At the PBEsol on HSE06 geometries level, a complex of manganese incorporated on the gallium sublattice and phosphorus incorporated on the nitrogen sublattice in GaN (charge +1, spin 3/2, about Cs symmetry, nucleus: Ga with 4 N at 1.92 to 1.99 Å, 2.92 Å from the atom with the most spin) shows a ⁶⁹Ga quadrupole coupling constant of 17.0 MHz and a local spin population from Voronoi analysis of 0.007 electrons. According to DD-PBE0 on HSE06 geometries, a complex of germanium incorporated on the gallium sublattice and zinc incorporated on the gallium sublattice in β-Ga₂O₃ [C2/m] (charge +1, spin 1/2, on the Ga site with 4 O at a mean 1.84 Å and the Ga site with 4 O at a mean 1.84 Å, about C1 symmetry, nucleus: Ga with 4 O at 1.82 to 1.87 Å, 3.23 Å from the atom with the most spin) (remark: the sign means little, as η is near 1) has a ⁶⁹Ga quadrupole coupling constant of 19.1 MHz. At the DD-PBE0 on HSE06 geometries level, a complex of gallium incorporated on the silicon sublattice and sulfur incorporated on the oxygen sublattice in α-quartz SiO₂ (charge +2, spin 1/2, about C1 symmetry, nucleus: Ga with 4 O at 1.74 to 2.01 Å, part of the defect, 3.6 Å from the atom with the most spin) shows a ⁶⁹Ga quadrupole coupling constant of 66.1 MHz and a local spin population from Voronoi analysis of -0.001 electrons. At the PBEsol on HSE06 geometries level, a complex of aluminum incorporated on the zinc sublattice and lithium incorporated on the zinc sublattice in InGaZnO₄ [P2/m] (Ga and Zn ordered in rows, charge +1, spin 1/2, about C1 symmetry, nucleus: Ga with 4 O at 1.84 to 1.89 Å, 2.63 Å from the atom with the most spin) shows a ⁶⁹Ga quadrupole coupling constant of -8.32 MHz and a local spin population from Voronoi analysis of -0.002 electrons. At the DD-PBE0 on HSE06 geometries level, a complex of gallium incorporated on the aluminum sublattice and lithium incorporated on the aluminum sublattice in AlN (charge -1, spin 1/2, about Cs symmetry, nucleus: Ga with 4 N at 1.92 to 1.97 Å, part of the defect, 1.93 Å from the atom with the most spin) shows a ⁶⁹Ga quadrupole coupling constant of 17.7 MHz and a local spin population from Voronoi analysis of -0.006 electrons.